DFT results

According to rev-vdW-DF2, the band of the Si-O stretch of OH bonded to Hf and Si (one mode per cell) at the reacting site after the step O-HfI3* + NH3 → O-HfI2(NH2)* + HI (earlier: HfI4 binds at O-H and loses I as HI) on low-cristobalite SiO₂(101) (single-silanol coverage: 4.9 nm⁻²) (lateral cell size 1.6 nm²) (remark: such values missed their lab check in r2SCAN+rVV10; the product may have lower forms) has a harmonic wavenumber of 797 1/cm.
At the LDA level, AlN:Li,Si (4.17 and 8.33 cat%, respectively), layered hexagonal structure with the layers fixed flat (relaxed lattice parameters and positions (zero stress), one Al₄₂Si₄Li₂N₄₈ SQS, no configurational averaging) (remark: not checked against measurements) shows an energy relative to the wurtzite phase of 186.9 meV per formula unit.